First-principles data

[ωB97X-D3(BJ)] bimolecular gas-phase insertion step SiF₂ + Ga(CH₃)₃ → Ga(SiF₂CH₃)(CH₃)₂: separation in the product of the gallium and carbon atoms whose bond was cleaved = 3.68 angstrom, MBO of the broken Ga–C bond in the product = 0.00, d(Ga–Si) of the new bond in the product = 2.41 angstrom, Mayer bond order (MBO) of the newly formed Ga–Si bond in the product = 0.90, d(Si–C) of the new bond in the product = 1.85 angstrom, Mayer bond order (MBO) of the newly formed Si–C bond in the product = 1.12
[ωB97X-D3(BJ)] gaseous GaMe(NMe2)2⁻, doublet, anion of: bis(dimethylamido)(methyl)gallium (remark: the ion is at best metastable): Ga–C distance (center to ligand) = 2.023 angstrom, Ga–N distance (center to ligand) = 1.937 angstrom, smallest ∠(C–Ga–N) = 109 °, largest carbon–gallium–nitrogen bond angle = 111 °, N–Ga–N interatomic angle = 107 °